[PBEsol+DMFT] Co3Pt2Cu (C2/m): largest local d moment surviving at long times in the paramagnet = 1.359 μ_B, max. d-shell μ_inst = 1.804 μ_B, mass enhancement m*/m = 3.145
[SevenNet-l3i5 (machine-learned potential)] Pb3H4Br2 (P-3m1): ΔEf = 0.08 eV per atom